DFT results

When GeCSi6 (R3, No. 146) is calculated with r²SCAN (remark: doubtful: it includes the strain energy of another functional's geometry), the energy relative to the composition-weighted average of GeSi3 and CSi3 in their R-3 forms is 92.71 meV per atom.